DFT results

Formula, Space group, System, Theory, Remark, Result
amorphous phase of In-Ga-Zn-O with 4:1:1 cation stoichiometry, -, "O atom (neighbours Ga at 1.85 Å (which has 3 O), Ga at 1.85 Å (4 O), In at 2.24 Å (6 O); 2.82 Å from the defect) at interstitial H (charge -1; as H on metal; nearest metals Ga at 1.6 Å, In at 2.0 Å, In at 3.1 Å, In at 3.3 Å and In at 3.4 Å)", r²SCAN ΔSCF, "not checked against measurements; a learned potential made the glass; usually not the lowest form at this charge; includes a lasting rearrangement of the glass; without the cell's charged background, about 0.2 eV higher per unit of positive charge", O 1s binding energy relative to the average for oxygen in the defect-free film 0.70 eV
diamond cubic Si, Fd-3m, "Ga on Si's site next to interstitial Co, charge 0, spin 1, about C3v symmetry, nucleus: Si with 4 Si at 2.36 to 2.39 Å and 1 Co at 2.75 Å, 2.75 Å from the atom with the most spin, mean of 3 alike", r²SCAN on HSE06 geometries, the isotropic part lacks core polarization, A_iso(²⁹Si) -9.09 MHz; ²⁹Si anisotropic HFCC A_aniso (A∥ = A_iso + 2A_aniso) -0.95 MHz
RhAl, Pm-3m, "Sn migration by the vacancy mechanism, starting from Sn on Rh's site and a vacancy of Rh, whose lowest pair has Sn moved to Al's site", r²SCAN, -, QTAIM (Bader) net atomic charge of Sn at the saddle point -0.72 e; μ(Sn) at the transition state 0 μ_B; relaxation volume ΔV_rel at the transition state 14.7 Å^3; nearest tin-aluminum distance at the transition state 2.70 Å; nearest tin-rhodium distance at the transition state 2.83 Å
a-InZnO (In:Zn = 1:5), -, "Zn atom (with a share of the trapped electrons; neighbours O at 2.00, 2.03 and 2.06 Å; nearest metal Zn at 2.53 Å; 1.88 Å from the defect) at an O vacancy holding one H (charge -1; as H on metal; the missing O was bonded to 4 Zn; nearest metals Zn at 1.7 Å, Zn at 1.8 Å, Zn at 1.9 Å, Zn at 2.1 Å and Zn at 3.2 Å)", r²SCAN, "such values missed their lab check; a learned potential made the glass; it may ionize in a larger cell; metals trap two of the electrons, and in HSE06 such forms are almost never as stable as charge +1", electric quadrupole interaction constant C_Q(⁶⁷Zn) -11.5 MHz; asymmetry parameter of the nuclear quadrupole interaction 0.23
bare Pd(111), -, "Ge atom (in GeH; bonded to H, and to 3 Pd of the surface) of reacted GeH4 (split into GeH (on Pd) and 3 × H (on Pd)), coverage 0.95 per nm²", r²SCAN ΔSCF on r²SCAN+rVV10 geometries, not checked against measurements; a 3p hole stands in for the 3d one; other products may be lower, "Ge 3d5/2 BE shift from Ge with 4 bonded H neighbors in GeH4 vapor (WF of the adsorbate-free surface added) -2.42 eV; Ge 3d5/2 binding-energy shift excluding final-state relaxation, with the pre-adsorption surface work function added (reference: Ge bonded to 4 H in gas-phase GeH4) 1.48 eV; final-state (FS) term of the Ge 3d5/2 CLS (ref. Ge bound to 4 H in GeH4 gas, adsorbate-free surface WF added) -3.90 eV"
amorphous InGaZnO4 (cooled at 3 K/ps), -, "Zn atom (bonded to 4 O; 3.87 Å from the defect) at interstitial H (charge -1; as a hydroxyl; nearest metals Ga at 2.4 Å, Zn at 2.4 Å, In at 2.5 Å, In at 2.8 Å and Ga at 3.3 Å)", r²SCAN, "such values missed their lab check; a learned potential made the glass; it may ionize in a larger cell; metals trap two of the electrons, and in HSE06 such forms are almost never as stable as charge +1; includes a lasting rearrangement of the glass; the sign means little, as η is near 1", electric quadrupole interaction constant C_Q(⁶⁷Zn) 23.9 MHz; asymmetry parameter of the nuclear quadrupole interaction 0.90
monoclinic hafnium oxide, P21/c, "tungsten-for-hafnium substitution next to hydrogen in an interstitial position (W_Hf–H_i), charge 0, spin 1/2, about C1 symmetry, nucleus: O with 2 Hf at 2.04 to 2.14 Å, 1 W at 2.06 Å and 1 H at 2.07 Å, 2.06 Å from the atom with the most spin", PBEsol on HSE06 geometries, -, isotropic ¹⁷O HFCC 2.46 MHz; electron–nuclear dipolar coupling constant T for ¹⁷O (A∥ = A_iso + 2T) -5.44 MHz; ¹⁷O NQCC -3.32 MHz; Voronoi atomic spin population ρ 0.042 electrons
metathesis reaction VCl4 + Al(CH3)3 → V(CH3)Cl3 + Al(CH3)2Cl in the gas phase, -, -, transition-state theory with Eckart tunneling on ωB97M-V//ωB97X-D3(BJ), "not checked against measurements; part of the path wasn't followed, so the barrier may be higher; overstated, as the saddle lies below the reactants", decadic logarithm of the fraction of reactive collisions in the infinite-pressure limit at 100 °C -3.3; decadic logarithm of the fraction of reactive collisions in the infinite-pressure limit at 200 °C -3.7; decadic logarithm of the fraction of reactive collisions in the infinite-pressure limit at 300 °C -3.9; decadic logarithm of the fraction of reactive collisions in the infinite-pressure limit at 400 °C -4.0
amorphous Ga-Zn oxide (Ga:Zn = 1:1), -, "O atom (neighbours Ga at 1.81 Å (which has 4 O), Ga at 1.84 Å (4 O), Zn at 2.11 Å (4 O); 3.52 Å from the defect) at an O vacancy (charge +2; the missing O was bonded to 2 Ga and 1 Zn; nearest metals Zn at 2.5 Å, Ga at 2.9 Å, Ga at 2.9 Å, Zn at 2.9 Å and Ga at 3.1 Å)", LAK on r²SCAN geometries, such values missed their lab check; a learned potential made the glass; includes a lasting rearrangement of the glass, ¹⁷O quadrupolar coupling constant C_Q 4.10 MHz; asymmetry parameter of the nuclear quadrupole interaction 0.59
gaseous ScH(tBu)2⁺, -, "doublet, cation of: bis(tert-butyl)hydridoscandium", ωB97X-D3(BJ), -, Sc–H distance (center to ligand) 1.803 Å; min. Sc-C distance (centre to ligand) 2.062 Å; longest Sc(center)–C(ligand) distance 2.378 Å; angle C-Sc-C 114 deg; narrowest C–Sc–H angle 122 deg; widest C–Sc–H angle 124 deg
adsorbed N2 on Ir(111) (cyclopentadienyl precoverage 1.9 nm⁻²), -, in-plane cell area 1.61 nm², RPBE//rev-vdW-DF2, the same calculation in rev-vdW-DF2 missed its lab check on clean surfaces; the layer has a lower arrangement that the search missed, ΔE_ads (negative for stable adsorption) 0.03 eV
a-InGaO (In:Ga = 1:1), -, "In atom (bonded to 5 O; 3.78 Å from the defect) at interstitial H (charge -1; as H on metal; nearest metals In at 1.8 Å, In at 2.0 Å, Ga at 3.1 Å, Ga at 3.5 Å and Ga at 3.7 Å)", r²SCAN, "such values missed their lab check, which had only other elements; a learned potential made the glass; usually not the lowest form at this charge", ¹¹⁵In C_Q -133 MHz; asymmetry parameter of the nuclear quadrupole interaction 0.52